Simulation summary

r2SCAN+rVV10 run on a free-standing (001) film of 6 cation layers cut from tetragonal (P42/nmc) HfO2, indexed on a 3.6 × 3.6 × 5.2 Å cell, at -3% biaxial strain, bare (remark: not checked against measurements; it may have no barrier to the lower form; only metastable) finished: surface stress component parallel to the 4.89 Å lattice vector (positive = tensile) = 4.32 N/m, surface stress in the in-plane direction orthogonal to the 4.89 Å edge of the surface cell (positive values tensile) = 4.32 N/m, absolute off-diagonal component of the surface stress tensor, with one axis along the 4.89 Å cell edge = 6.16 N/m